When an aluminum dopant on a hafnium site in baddeleyite-type hafnium oxide (charge state -1, C1 symmetry) is calculated with HSE06 at r²SCAN's lattice, the mean distance from Al to 2 O neighbours (for the defect's Al) is 1.890 Å.